Calculated properties

Task: estimate the r²SCAN+rVV10 result for a surface N atom (bonded to 3 Si, and to B of the adsorbate; 0.1 Å below the adsorbate-free surface's top heavy atom) beside intact adsorbed BCl3 on bare β-Si3N4(0001) (coverage 0.67 per nm²) (remark: the surface is metastable, as it has a lower form; at best metastable, as a reacted form is lower).
Answer: r(N-Si) 1.84 Å and N–B(ads) bond length 1.51 Å